Computed values

According to r²SCAN, V5Ru6Ga in Cmmm, orthorhombic has a Curie temperature of 244 K, a mean field temperature of 335 K, a Curie Weiss temperature of 327 K and a magnon bandwidth of 502 meV.
At the r2SCAN+rVV10 level, RbCdRhCl6 in P312, trigonal shows a field gradient Vzz (Rh) of 0.67 ×10²¹ V/m², a field gradient's asymmetry (Rh) of 0.00, a field gradient Vzz (Cl) of 16.9 ×10²¹ V/m², a field gradient's asymmetry (Cl) of 0.69, a quadrupole coupling size (Cl) of 33.4 MHz and a highest NQR line (Cl) of 17.9 MHz.
At the r²SCAN level, ordered Ta0.5Nb0.5Fe2 in F-43m, cubic shows an elastic constant (C11) of 293 GPa, an elastic constant (C12) of 137 GPa and an elastic constant (C44) of 110 GPa.
At the r²SCAN level, PdIn2 in Fddd, orthorhombic shows a colour CIELAB (L*) of 84, a colour CIELAB (a*) of 0.00, a colour CIELAB (b*) of 2 and a colour CIELAB (C*) of 2.
According to r2SCAN+rVV10, C8H3Cl2CuNO4 in P21/c, monoclinic has an elastic constant (C44) of 5.8 GPa, an elastic constant (C55) of 3.3 GPa, an elastic constant (C66) of 3.2 GPa, an elastic constant (C15) of 0.0 GPa, an elastic constant (C25) of -2.4 GPa and an elastic constant (C35) of -1.3 GPa.
According to r2SCAN+U+rVV10, CsFeBr4 in Pnma has a mean Bader charge (Cs) of 0.88 e, a mean Bader charge (Fe) of 1.42 e and a mean Bader charge (Br) of -0.57 e.
According to r²SCAN, La5InSn3 in P63/mcm has a net moment of 0.32 μB/atom.
According to r²SCAN, La3In4Al2 in C2/m, monoclinic has a states at the Fermi level of 0.47 per eV per atom.
At the r²SCAN level, Ca7Au3 in P63mc, hexagonal shows a plasma frequency of 2.60 eV, a rms Fermi velocity of 3.57 ×10⁵ m/s, a resistivity times mean free path of 27.6 ×10⁻¹⁶ Ω m², a lowest plasma frequency of 2.51 eV, a highest plasma frequency of 2.77 eV and a resistivity times mean free path along best axis of 24.4 ×10⁻¹⁶ Ω m².
At the r2SCAN+U level, Ca2TiVO6 in P21/m shows a quadrupole coupling size (V) of 9.03 MHz and a highest NQR line (V) of 1.91 MHz.
At the HSE level, Ba2H3Cl in P-3m1, trigonal shows a theoretical band gap of 3.04 eV.
At the r²SCAN level, Ca5TiN4F2 in Amm2, orthorhombic shows a mean Bader basin volume (Ca) of 13.2 Å³, a mean Bader basin volume (Ti) of 8.8 Å³, a mean Bader basin volume (N) of 20.0 Å³ and a mean Bader basin volume (F) of 16.0 Å³.